Within DFT (r2SCAN), TaW2MoN4 [P-6m2] is found to have a length of lattice vector a of 2.859 Å and a lattice parameter c of 11.55 Å.
Within HISS, the (0 1 0) facet of YNiZn3 [P21/m] (8.0 Å slab) is found to have an average DOS within approximately ±0.2 eV of the Fermi level of 0.386 states/eV per atom.
Within DFT (r2SCAN), a (110) film of YAuAgIn (about 10 Å thick, with Cd for the outermost Ag) is found to have an average DOS within approximately ±0.2 eV of the Fermi level of 0.486 states/eV per atom.
Within HISS, Zr_Ca in CaC6 [R-3m] (site fraction 1/8) is found to have an average DOS within approximately ±0.4 eV of the Fermi level of 0.143 states/eV per atom.